DFT results

[HSE06] HZO (HfZrO4) (space group Pc, No. 7), fluorine-for-oxygen substitution complexed with a lanthanum-for-hafnium substitution, polar orthorhombic phase, Hf and Zr in alternate (001) planes, charge +1, spin 1/2, on the O site with 1 Hf and 2 Zr at a mean 2.11 Å, about C1 symmetry, nucleus: O with 1 O at 2.07 Å, 2 Hf at 2.20 to 2.25 Å and 2 Zr at 2.21 to 2.35 Å, 2.07 Å from the atom with the most spin (remark: a lower, rearranged state exists): principal ¹⁷O hyperfine value (smallest in size) = -5.45 MHz, principal ¹⁷O hyperfine value (middle in size) = -5.84 MHz, principal ¹⁷O hyperfine value (largest in size) = -206 MHz, core-polarization part of the isotropic ¹⁷O hyperfine coupling = 57.4 MHz
[r2SCAN] ScAl (space group Pm-3m, No. 221), lithium-for-aluminum substitution: Bader charge of Li = 0.82 e, magnetic moment of Li = 0 μB, relaxation volume = 2.1 Å³, shortest Li-Sc distance = 2.90 Å, shortest Li-Al distance = 3.33 Å
[r2SCAN] In-Ga-Zn oxide (amorphous, 1:3:2 metal atomic ratio), O atom (bonded to 2 Ga and 1 Zn; 3.99 Å from the defect) at interstitial H (charge -1; as H on metal; nearest metals Zn at 1.6 Å, Ga at 1.9 Å, Ga at 2.7 Å, Zn at 2.7 Å and Zn at 3.6 Å) (remark: such values missed their lab check; a learned potential made the glass; usually not the lowest form at this charge): quadrupole coupling C_Q of ¹⁷O = 5.64 MHz, field-gradient asymmetry η = 0.55
[r2SCAN + Kubo-Greenwood on PBEsol geometries] IrAl (space group Pm-3m, No. 221), random distribution of Cl on the Ir sublattice, 11.8 per 100 lattice sites, or 24% of the Ir sites, atoms at rest, averaged over directions (remark: spin-orbit coupling, which is left out, would probably raise it; the lattice partly rebuilt itself on relaxing; a cell changed shape, which a film might not allow; not fully relaxed): residual resistivity = 294 μΩ cm, residual resistivity per defect concentration = 25 μΩ cm per % of sites
[HSE06 ΔSCF on r2SCAN geometries] In-Ga-Zn oxide (amorphous, 3:1:1 metal atomic ratio), O atom (neighbours Ga at 1.86 Å (which has 4 O), Ga at 2.09 Å (4 O), In at 2.17 Å (6 O), In at 2.33 Å (6 O); 2.36 Å from the defect) at an O vacancy (charge 0; the missing O was bonded to 1 In and 2 Ga; nearest metals In at 1.5 Å, Ga at 1.6 Å, Ga at 2.4 Å, Zn at 2.7 Å and In at 3.4 Å) (remark: not checked against measurements; a learned potential made the glass): core-level O 1s binding-energy shift (relative to its element's mean in the defect-free film) = 0.54 eV
[PBEsol on HSE06 geometries] sapphire (aluminium oxide), tantalum-for-aluminum substitution, charge -3, spin 1/2, about C1 symmetry, nucleus: Al with 5 O at 1.82 to 2.10 Å, 2.52 Å from the atom with the most spin (remark: this charge is never the stable one): quadrupole coupling eQVzz/h of ²⁷Al = -8.64 MHz, net spin on the atom (in its Voronoi cell) = 0.042 electrons
[PBEsol on HSE06 geometries] zincblende gallium(III) phosphide (space group F-43m, No. 216), zinc-for-gallium substitution complexed with a vacancy on the phosphorus sublattice, charge +1, spin 1/2, about C3v symmetry, nucleus: Ga with 4 P at 2.36 to 2.39 Å, 3.7 Å from the atom with the most spin, mean of 3 alike (remark: this charge is never the stable one; the isotropic part lacks core polarization): isotropic ⁶⁹Ga hyperfine coupling a = 21.1 MHz, axial ⁶⁹Ga hyperfine coupling b (A∥ = a + 2b) = 1.93 MHz
[optB88-vdW//rev-vdW-DF2] the reaction NiCp(NO)* → Ni(NO)* + (Cp)* on Al/Ni-terminated NiAl(110) precovered with 22.4 Ni per nm², 0.94 nm² cell (remark: the same calculation in rev-vdW-DF2 missed its lab check on clean surfaces' barriers; the surface itself rearranges; the layer rearranges into a higher form than its reference, and a lower one may exist; only an estimate, as no saddle converged): energy of the transition state relative to the gas-phase reactant = -3.28 eV